Within r2SCAN, a N substitutional on O (next to 1 Co, 1 Pt and 2 Zn) in Co1 O4 Pt2 Zn1 (P2/m, #10) (1/16 substitution) (remark: doubtful: it includes the strain energy of another functional's geometry) is found to have a substitution energy of 3.0 eV.
A Si substitutional on C in C1 N1 Ti1 Zr1 (R3m, #160) (1/7 substitution) was studied in PBEsol, where its substitution energy equals 3.2 eV.